Calculated properties

bare (001) surface of monoclinic HfO2, F atom (bonded to C, and to Hf of the surface) of intact adsorbed hexafluoroacetylacetone (enol), coverage 0.95 per nm² by r²SCAN+rVV10 (remark: the surface is metastable, as it has a lower form; at best metastable, as a reacted form is lower; a bond of the surface opens) → interatomic distance between bonded F and C atoms 1.43 Å, F–Hf bond length to the surface 2.37 Å, height above the topmost non-hydrogen atom of the adsorbate-free surface 1.0 Å